First-principles data

compound, symmetry, method, calculated least direct gap [eV]
CuHF3, P21/c, HSE06, 5.09